formula, space group, method, result, measured
triclinic Li8Al16Nb5V3N32 (10-1) surface, "P1, No. 1", r2SCAN, E_surf 1.77 J/m2, -
wurtzite BeTe, P63mc, r2SCAN+rVV10, density 5.03 g/cm3; atomization energy per atom 3.64 eV per atom, "BeTe (F-43m): cohesive energy 661 kJ/mol (heats of formation); BeTe (zincblende, F-43m): density 5.09 g/cm³ (calculated (X-ray) density)"